{"compound": "CsCdAuS₂", "space_group": "Cmme, no. 67", "system": "evaluated at temperature T = 300 K", "method": "r2SCAN+rVV10", "median free path of the heat carriers [nm]": 6.7, "median group velocity of heat-carrying phonons [km s⁻¹]": 1.3, "median τ of heat-carrying phonons [ps]": 5.7}
{"compound": "ZnMn2F6", "space_group": "P42/mnm", "method": "r2SCAN+U", "net magnetic moment μ [Bohr magnetons per atom]": 0.0}